Calculated properties

| crystal | system | theory | remark | result |
|---|---|---|---|---|
| gaseous allyl | name: allyl radical | binary-encounter-Bethe (BEB) theory on G0W0 levels//ωB97X-D3(BJ) | not checked against measurements | total electron-impact ionization cross section at 10 eV 0.203 Å²; total electron-impact ionization cross section at 12 eV 0.500 Å²; total electron-impact ionization cross section at 15 eV 1.27 Å²; total electron-impact ionization cross section at 20 eV 3.00 Å²; total electron-impact ionization cross section at 30 eV 5.62 Å²; total electron-impact ionization cross section at 50 eV 7.70 Å² |
| gaseous SnMe(NH2)3 | name: triamido(methyl)tin | binary-encounter-Bethe (BEB) theory on G0W0 levels//ωB97X-D3(BJ) | not checked against measurements | total electron-impact ionization cross section at 10 eV 0.177 Å²; total electron-impact ionization cross section at 12 eV 0.979 Å²; total electron-impact ionization cross section at 15 eV 2.72 Å²; total electron-impact ionization cross section at 20 eV 6.28 Å²; total electron-impact ionization cross section at 30 eV 11.2 Å²; total electron-impact ionization cross section at 50 eV 15.1 Å² |
| gaseous RhH(PF3)4 | name: hydridotetrakis(trifluorophosphine)rhodium | binary-encounter-Bethe (BEB) theory on G0W0 levels//ωB97X-D3(BJ) | not checked against measurements | total electron-impact ionization cross section at 10 eV 0.124 Å²; total electron-impact ionization cross section at 12 eV 0.632 Å²; total electron-impact ionization cross section at 15 eV 1.93 Å²; total electron-impact ionization cross section at 20 eV 5.66 Å²; total electron-impact ionization cross section at 30 eV 14.5 Å²; total electron-impact ionization cross section at 50 eV 23.9 Å² |
| gaseous IrCl(NH2) | name: amidochloroiridium | binary-encounter-Bethe (BEB) theory on G0W0 levels//ωB97X-D3(BJ) | not checked against measurements; a ground state's spin is unsure | total electron-impact ionization cross section at 10 eV 0.279 Å²; total electron-impact ionization cross section at 12 eV 1.15 Å²; total electron-impact ionization cross section at 15 eV 3.20 Å²; total electron-impact ionization cross section at 20 eV 6.21 Å²; total electron-impact ionization cross section at 30 eV 10.1 Å²; total electron-impact ionization cross section at 50 eV 12.9 Å² |
| gaseous SnH2 | name: tin dihydride | binary-encounter-Bethe (BEB) theory on G0W0 levels//ωB97X-D3(BJ) | not checked against measurements | total electron-impact ionization cross section at 10 eV 0.324 Å²; total electron-impact ionization cross section at 12 eV 1.09 Å²; total electron-impact ionization cross section at 15 eV 2.27 Å²; total electron-impact ionization cross section at 20 eV 3.86 Å²; total electron-impact ionization cross section at 30 eV 5.43 Å²; total electron-impact ionization cross section at 50 eV 5.97 Å² |
| gaseous GaH(OEt) | name: ethoxohydridogallium | binary-encounter-Bethe (BEB) theory on G0W0 levels//ωB97X-D3(BJ) | not checked against measurements | total electron-impact ionization cross section at 10 eV 0.223 Å²; total electron-impact ionization cross section at 12 eV 0.680 Å²; total electron-impact ionization cross section at 15 eV 1.81 Å²; total electron-impact ionization cross section at 20 eV 4.25 Å²; total electron-impact ionization cross section at 30 eV 7.71 Å²; total electron-impact ionization cross section at 50 eV 10.7 Å² |
| gaseous Re(O)H | name: hydridooxorhenium | binary-encounter-Bethe (BEB) theory on G0W0 levels//ωB97X-D3(BJ) | not checked against measurements; a ground state's spin is unsure | total electron-impact ionization cross section at 10 eV 0.350 Å²; total electron-impact ionization cross section at 12 eV 0.953 Å²; total electron-impact ionization cross section at 15 eV 2.03 Å²; total electron-impact ionization cross section at 20 eV 3.90 Å²; total electron-impact ionization cross section at 30 eV 6.13 Å²; total electron-impact ionization cross section at 50 eV 7.74 Å² |
| gaseous IrF(CO)2 | name: dicarbonylfluoroiridium | binary-encounter-Bethe (BEB) theory on G0W0 levels//ωB97X-D3(BJ) | not checked against measurements | total electron-impact ionization cross section at 10 eV 0.0415 Å²; total electron-impact ionization cross section at 12 eV 0.523 Å²; total electron-impact ionization cross section at 15 eV 1.54 Å²; total electron-impact ionization cross section at 20 eV 3.78 Å²; total electron-impact ionization cross section at 30 eV 7.69 Å²; total electron-impact ionization cross section at 50 eV 11.3 Å² |
| gaseous SnOI2 | name: diiodooxotin | binary-encounter-Bethe (BEB) theory on Hartree-Fock orbitals with an ωB97M-V threshold | not checked against measurements | total electron-impact ionization cross section at 10 eV 0.0752 Å²; total electron-impact ionization cross section at 12 eV 0.801 Å² |
| gaseous TiCl4(PMe3) | name: tetrachloro(trimethylphosphine)titanium | binary-encounter-Bethe (BEB) theory on G0W0 levels//ωB97X-D3(BJ) | not checked against measurements | total electron-impact ionization cross section at 10 eV 0.0890 Å²; total electron-impact ionization cross section at 12 eV 0.829 Å²; total electron-impact ionization cross section at 15 eV 4.70 Å²; total electron-impact ionization cross section at 20 eV 12.2 Å²; total electron-impact ionization cross section at 30 eV 22.1 Å²; total electron-impact ionization cross section at 50 eV 29.6 Å² |
| gaseous PtBr3 | name: platinum tribromide | binary-encounter-Bethe (BEB) theory on Hartree-Fock orbitals with an ωB97M-V threshold | not checked against measurements | total electron-impact ionization cross section at 10 eV 0.0102 Å²; total electron-impact ionization cross section at 12 eV 0.434 Å² |
| gaseous CdCl | name: cadmium monochloride | binary-encounter-Bethe (BEB) theory on G0W0 levels//ωB97X-D3(BJ) | not checked against measurements | total electron-impact ionization cross section at 10 eV 0.179 Å²; total electron-impact ionization cross section at 12 eV 0.763 Å²; total electron-impact ionization cross section at 15 eV 2.12 Å²; total electron-impact ionization cross section at 20 eV 3.90 Å²; total electron-impact ionization cross section at 30 eV 6.44 Å²; total electron-impact ionization cross section at 50 eV 8.30 Å² |
| gaseous V(SiMe3)Cl3 | name: trichloro(trimethylsilyl)vanadium | binary-encounter-Bethe (BEB) theory on Hartree-Fock orbitals with an ωB97M-V threshold | not checked against measurements | total electron-impact ionization cross section at 10 eV 0.134 Å²; total electron-impact ionization cross section at 12 eV 0.361 Å²; total electron-impact ionization cross section at 15 eV 2.29 Å²; total electron-impact ionization cross section at 20 eV 7.83 Å²; total electron-impact ionization cross section at 30 eV 15.5 Å²; total electron-impact ionization cross section at 50 eV 21.9 Å² |
| gaseous ZnEt(OMe) | name: ethyl(methoxo)zinc | binary-encounter-Bethe (BEB) theory on Hartree-Fock orbitals with an ωB97M-V threshold | not checked against measurements | total electron-impact ionization cross section at 10 eV 0.0623 Å² |
| gaseous Se(vinyl)Cl | name: chloro(vinyl)selenium | binary-encounter-Bethe (BEB) theory on G0W0 levels//ωB97X-D3(BJ) | not checked against measurements | total electron-impact ionization cross section at 10 eV 0.300 Å²; total electron-impact ionization cross section at 12 eV 0.880 Å²; total electron-impact ionization cross section at 15 eV 2.57 Å²; total electron-impact ionization cross section at 20 eV 5.58 Å²; total electron-impact ionization cross section at 30 eV 9.63 Å²; total electron-impact ionization cross section at 50 eV 12.6 Å² |
| gaseous ZrH(vinyl)3 | name: hydridotrivinylzirconium | binary-encounter-Bethe (BEB) theory on Hartree-Fock orbitals with an ωB97M-V threshold | not checked against measurements | total electron-impact ionization cross section at 10 eV 0.148 Å²; total electron-impact ionization cross section at 12 eV 1.44 Å²; total electron-impact ionization cross section at 15 eV 4.06 Å²; total electron-impact ionization cross section at 20 eV 8.26 Å²; total electron-impact ionization cross section at 30 eV 14.2 Å²; total electron-impact ionization cross section at 50 eV 18.8 Å² |
| gaseous P(SiMe3)Cl2 | name: dichloro(trimethylsilyl)phosphine | binary-encounter-Bethe (BEB) theory on G0W0 levels//ωB97X-D3(BJ) | not checked against measurements | total electron-impact ionization cross section at 10 eV 0.229 Å²; total electron-impact ionization cross section at 12 eV 0.936 Å²; total electron-impact ionization cross section at 15 eV 3.64 Å²; total electron-impact ionization cross section at 20 eV 9.51 Å²; total electron-impact ionization cross section at 30 eV 17.3 Å²; total electron-impact ionization cross section at 50 eV 23.0 Å² |
| gaseous Sc(iPr)Cl2 | name: dichloro(isopropyl)scandium | binary-encounter-Bethe (BEB) theory on Hartree-Fock orbitals with an ωB97M-V threshold | not checked against measurements | total electron-impact ionization cross section at 10 eV 0.192 Å²; total electron-impact ionization cross section at 12 eV 0.520 Å²; total electron-impact ionization cross section at 15 eV 2.41 Å²; total electron-impact ionization cross section at 20 eV 6.53 Å²; total electron-impact ionization cross section at 30 eV 12.1 Å²; total electron-impact ionization cross section at 50 eV 16.6 Å² |
| gaseous WS3 | name: tungsten trisulfide | binary-encounter-Bethe (BEB) theory on G0W0 levels//ωB97X-D3(BJ) | not checked against measurements | total electron-impact ionization cross section at 10 eV 0.275 Å²; total electron-impact ionization cross section at 12 eV 1.66 Å²; total electron-impact ionization cross section at 15 eV 5.03 Å²; total electron-impact ionization cross section at 20 eV 9.33 Å²; total electron-impact ionization cross section at 30 eV 14.5 Å²; total electron-impact ionization cross section at 50 eV 17.4 Å² |
| gaseous MoCl2I | name: dichloroiodomolybdenum | binary-encounter-Bethe (BEB) theory on G0W0 levels//ωB97X-D3(BJ) | not checked against measurements | total electron-impact ionization cross section at 10 eV 0.151 Å²; total electron-impact ionization cross section at 12 eV 1.06 Å²; total electron-impact ionization cross section at 15 eV 3.91 Å²; total electron-impact ionization cross section at 20 eV 8.32 Å²; total electron-impact ionization cross section at 30 eV 13.6 Å²; total electron-impact ionization cross section at 50 eV 17.0 Å² |
| gaseous Al(SH)2 | name: bis(sulfanyl)aluminium | binary-encounter-Bethe (BEB) theory on G0W0 levels//ωB97X-D3(BJ) | not checked against measurements | total electron-impact ionization cross section at 10 eV 0.295 Å²; total electron-impact ionization cross section at 12 eV 1.31 Å²; total electron-impact ionization cross section at 15 eV 3.35 Å²; total electron-impact ionization cross section at 20 eV 6.50 Å²; total electron-impact ionization cross section at 30 eV 10.1 Å²; total electron-impact ionization cross section at 50 eV 12.1 Å² |
| gaseous WOCl4(SMe2) | name: tetrachloro(dimethyl sulfide)oxotungsten | binary-encounter-Bethe (BEB) theory on G0W0 levels//ωB97X-D3(BJ) | not checked against measurements | total electron-impact ionization cross section at 10 eV 0.000429 Å²; total electron-impact ionization cross section at 12 eV 0.742 Å²; total electron-impact ionization cross section at 15 eV 4.10 Å²; total electron-impact ionization cross section at 20 eV 11.3 Å²; total electron-impact ionization cross section at 30 eV 20.9 Å²; total electron-impact ionization cross section at 50 eV 28.5 Å² |
| gaseous CrS2 | name: chromium disulfide | binary-encounter-Bethe (BEB) theory on G0W0 levels//ωB97X-D3(BJ) | not checked against measurements; spin-contaminated | total electron-impact ionization cross section at 10 eV 0.179 Å²; total electron-impact ionization cross section at 12 eV 1.31 Å²; total electron-impact ionization cross section at 15 eV 3.44 Å²; total electron-impact ionization cross section at 20 eV 6.11 Å²; total electron-impact ionization cross section at 30 eV 9.48 Å²; total electron-impact ionization cross section at 50 eV 11.7 Å² |
| gaseous IrMe(CO)4 | name: tetracarbonyl(methyl)iridium | binary-encounter-Bethe (BEB) theory on G0W0 levels//ωB97X-D3(BJ) | not checked against measurements | total electron-impact ionization cross section at 10 eV 0.289 Å²; total electron-impact ionization cross section at 12 eV 1.20 Å²; total electron-impact ionization cross section at 15 eV 2.83 Å²; total electron-impact ionization cross section at 20 eV 6.71 Å²; total electron-impact ionization cross section at 30 eV 13.4 Å²; total electron-impact ionization cross section at 50 eV 19.3 Å² |